Simulation summary

Task: estimate the GGA-PBEsol result for Cu2ScGaO4 (P-3m1).
Answer: bulk elastic modulus 154 GPa

Task: estimate the PET-OMAD-S (machine-learned potential) result for In2GaN3 (P3m1).
Answer: bulk elastic modulus 142 GPa